Computed values

GFN1-xTB (tight binding) gives ordered MoS0.75Se1.25 [#156] (P3m1 ordered phase, 25% dissimilar pairs) (remark: doubtful: it relaxed to a cell whose proportions differ from the given one's by over 8%) an E − E(P3m1 order, 15% unlike pairs) of -14.37 meV atom⁻¹.